DFT results

LAK gives BaSrMg5Ag5 (Pmmm) (remark: doubtful: it includes the strain energy of another functional's geometry) a mixing energy relative to Sr2Mg5Ag5 and Ba2Mg5Ag5 in the Pmmm structure of -0.576 meV per atom.